According to PBEsol, Ba₄Al₃InSn₄H₄ (space group P3m1) has a V/N of 24 Å^3/atom. At the r2SCAN level, YRuSn₃ (space group I4mm) shows a V/N of 24 Å^3/atom. At the PBEsol level, Mn₂AlSi (space group I4/mmm) shows a V/N of 12 Å^3/atom. At the r2SCAN+rVV10 level, BaSrTaNbO6 (space group F-43m) shows a V/N of 13 Å^3/atom. At the r2SCAN+D3(BJ) level, Bi₅SbTe₉ (space group Cm) shows a V/N of 35 Å^3/atom. According to EAM (force field), PtPd₃Ni₄ (space group I4/mmm) has a V/N of 13 Å^3/atom. According to HSE06, Ir₃Pt₂Pd (space group P1̄) has a V/N of 14 Å^3/atom. At the PET-OMAD-S (machine-learned potential) level, K₂ICl (space group P4/mmm) shows a V/N of 37 Å^3/atom. According to PBEsol, YSc2WHf3N8 (space group C2/m) has a V/N of 12 Å^3/atom. At the r2SCAN level, Zr₂TiCu (space group P4/mmm) shows a V/N of 19 Å^3/atom. At the rVV10 level, Mo2SeTe3 (space group Cm) shows a V/N of 25 Å^3/atom. According to r2SCAN, EuZnCuGa₂ (space group I2₁2₁2₁) has a V/N of 19 Å^3/atom. According to HSE06, MgHg₂STeSe (space group P1) has a V/N of 29 Å^3/atom. At the rev-vdW-DF2 level, CoCrS₂Br₂ (space group P2₁/m) shows a V/N of 21 Å^3/atom. According to r2SCAN, Sr₂Cu₂In₂Se₅S (space group Cm) has a V/N of 23 Å^3/atom. According to SOGGA, MnGaGe (space group P4/nmm) has a V/N of 14 Å^3/atom.